First-principles data

With DFT-r2SCAN, we obtain for Pt2YGe (Cmcm) a mean interband ε″ (800–2500 nm) of 20.

Calculations on BiPd3Sr2 (R-3m) with DFT-r2SCAN yield a volume-normalized absorption cross section of a small nanosphere in water (400–700 nm) of 28 μm²/μm³ and a volume-normalized absorption cross section of a small nanosphere in water (700–1350 nm) of 6.8 μm²/μm³.

With r2SCAN shifted to the HSE06 gap, we obtain for NbBa2O3N (Cmcm) a n(0) of 2.39, an ε∞ of 5.71, a n(589 nm) of 2.40, a long-wavelength birefringence of 0.351, a Δn(589 nm) of 0.216 and a direct-transition absorption onset at α = 1 × 10⁴ cm⁻¹ of 1.51 eV.

Calculations on CuAsP (P21/c) with DFT-r2SCAN yield an elastic stiffness C46 of -10.4 GPa.